DFT results

the Mo₃Si(110) surface reaction SiH₃CH₃* → SiH₂CH₃* + H* (Si-terminated slab, 17.7 at./nm² of preadsorbed Si) (A = 1.35 nm²) was studied in harmonic transition-state theory on RPBE//rev-vdW-DF2 (remark: the surface itself rearranges; the layer rearranges into a lower form than its reference; the search may have missed a lower arrangement of the layer), where its log10 kb (s⁻¹ per site, unit coverages) at 300 °C equals 0.7.

the reaction HCOOH* → HCO* + OH* on Ru(0001) precovered with 3.1 Me-amd per nm² (1.59 nm² cell, Me-amd: N,N'-dimethylacetamidinate) was studied in harmonic transition-state theory on optB88-vdW//rev-vdW-DF2 (remark: the same calculation in rev-vdW-DF2 missed its lab check on clean surfaces' barriers; an adsorbed state may be short-lived), where its log10 kb (s⁻¹ per site, unit coverages) at 300 °C equals 3.6.

the reaction Al(EtCp)Cl* → Al(EtCp)* + Cl* on Al/Ru-terminated RuAl(110) was studied in harmonic transition-state theory on optB88-vdW//rev-vdW-DF2 (remark: the same calculation in rev-vdW-DF2 missed its lab check on barriers), where its log10 kb (s⁻¹ per site, unit coverages) at 300 °C equals 10.2.

the reaction AlCpI2* → AlCpI* + I* on Al-terminated Ni2Al3(10-11) was studied in harmonic transition-state theory on optB88-vdW//rev-vdW-DF2 (remark: the same calculation in rev-vdW-DF2 missed its lab check on barriers), where its log10 kb (s⁻¹ per site, unit coverages) at 300 °C equals 9.1 and its log10 of the reactive sticking coefficient at 300 °C equals 0.0.

the reaction AlCl* → Al* + Cl* on Al/Rh-terminated RhAl(110) precovered with 4.9 AlCl per nm² (A = 1.01 nm²) was studied in harmonic transition-state theory on RPBE//rev-vdW-DF2 (remark: an adsorbed state may be short-lived; the barrier may be too high, as the path starts above the reactants' lowest state), where its log10 kb (s⁻¹ per site, unit coverages) at 300 °C equals 9.3.

the reaction step from Al(CH₃)₂* and MoO₂I₂* to Al(CH₃)₂I* and MoO₂I* on the Mo(111) facet was studied in harmonic transition-state theory on RPBE//rev-vdW-DF2 (remark: a pose with a barely broken bond is lower; the barrier may be far too high, as the path may not begin at the reactant's lowest pose; the path's real top is probably higher; only an estimate, as no saddle converged), where its log10 kb (s⁻¹ per site, unit coverages) at 300 °C equals -0.8.

Al(CH₃)₂F* dissociation into Al(CH₃)F* and CH₃* on Rh(100) was studied in harmonic transition-state theory on rev-vdW-DF2 (remark: this method missed its lab check on barriers; no saddle, as the path falls straight to the products; a reactant or product has no intact minimum), where its log10 kb (s⁻¹ per site, unit coverages) at 300 °C equals 2.2.

CH₃OH* dissociation to CH₃O* + H* on CO/Ir(211) with 9.1 CO species/nm² (A = 1.09 nm²) was studied in harmonic transition-state theory on RPBE//rev-vdW-DF2, where its log10 kb (s⁻¹ per site, unit coverages) at 300 °C equals 11.0.

the reaction H2* → 2 H* on Al/Sc-terminated Al3Sc(111) precovered with 16.4 Al per nm² (1.16 nm² cell) was studied in harmonic transition-state theory on optB88-vdW//rev-vdW-DF2 (remark: the same calculation in rev-vdW-DF2 missed its lab check on clean surfaces' barriers; the surface itself rearranges), where its log10 kb (s⁻¹ per site, unit coverages) at 300 °C equals -1.7.

Within harmonic transition-state theory on RPBE//rev-vdW-DF2, the reaction Al(CH3)3Cl* + NiCl* → Al(CH3)2Cl* + Ni(CH3)Cl* on Ni(111) (remark: a bond is so stretched that an adsorbate may be little more than its pieces; a pose with a barely broken bond is lower; the path may rise further; the path may not begin at the reactant's pose; only an estimate, as no saddle converged) is found to have a log10 kb (s⁻¹ per site, unit coverages) at 300 °C of 3.1.

SiH₃Cl* dissociation into SiH₃* and Cl* on the Si-terminated (112) surface of tetragonal WSi₂ with 18.5 preadsorbed W atoms per nm² (A = 1.24 nm²) was studied in harmonic transition-state theory on RPBE//rev-vdW-DF2 (remark: an adsorbed state may be short-lived; the layer is metastable; no saddle, as the path falls straight to the products; may be too fast, as any rise to the separated fragments isn't counted; a reactant or product has no intact minimum), where its log10 kb (s⁻¹ per site, unit coverages) at 300 °C equals -1.0.

the reaction Si3H8* → SiH3SiH2* + SiH3* on Ni-terminated δ-Ni2Si(100) (axes b < a < c) precovered with 2.9 CH2CHCH2 per nm² (A = 1.05 nm²) was studied in harmonic transition-state theory on optB88-vdW//rev-vdW-DF2 (remark: the same calculation in rev-vdW-DF2 missed its lab check on clean surfaces' barriers; the layer rearranges into a higher form than its reference, and a lower one may exist; an adsorbate has partly split), where its log10 kb (s⁻¹ per site, unit coverages) at 300 °C equals 1.2.